formula, case, theory, remark, result
amorphous Ga-Zn oxide (Ga:Zn = 2:1), "Ga atom (bonded to 4 O at 1.83 to 1.88 Å), defect-free, quenched sample 5", LAK on r2SCAN geometries, such values missed their lab check; a learned potential made the glass, C_Q(⁷¹Ga) 9.7 MHz
amorphous In-Ga-Zn-O (In:Ga:Zn = 2:3:1), "Ga atom (bonded to 4 O; 3.02 Å from the defect) at interstitial H (charge -1; as a hydroxyl; nearest metals Ga at 2.5 Å, In at 2.7 Å, In at 2.8 Å, In at 3.0 Å and Ga at 3.0 Å)", LAK on r2SCAN geometries, "such values missed their lab check; a learned potential made the glass; it may ionize in a larger cell; metals trap two of the electrons, and in HSE06 such forms are almost never as stable as charge +1", C_Q(⁷¹Ga) 10.3 MHz
amorphous Ga-Zn oxide (Ga:Zn = 1:1), "Ga atom (neighbours O at 1.85, 1.85 and 1.92 Å; H at 1.54 Å; nearest metal Ga at 3.08 Å; 1.54 Å from the defect) at an O vacancy holding two H (charge 0; as two H on metals; the missing O was bonded to 2 Ga and 1 Zn; nearest metals Ga at 1.7 Å, Ga at 2.9 Å, Ga at 3.1 Å, Zn at 3.6 Å and Ga at 3.7 Å)", r²SCAN, such values missed their lab check; a learned potential made the glass; includes a lasting rearrangement of the glass, C_Q(⁷¹Ga) -28.8 MHz; quadrupolar asymmetry 0.68
amorphous In-Ga-Zn oxide (In:Ga:Zn = 1:2:1), "Ga atom (bonded to 4 O; 3.97 Å from the defect) at an O vacancy holding one H (charge +1; as H on metal; the missing O was bonded to 1 In and 2 Ga; nearest metals Ga at 1.9 Å, In at 2.1 Å, Ga at 2.4 Å, Zn at 2.8 Å and In at 3.6 Å)", LAK on r2SCAN geometries, such values missed their lab check; a learned potential made the glass, C_Q(⁷¹Ga) -17.3 MHz